DFT results

When a two-dimensional crystal of MnFePBr (Pmm2) (2 monolayers) is calculated with DFT-LDA, the net moment is 1.00 μB per atom.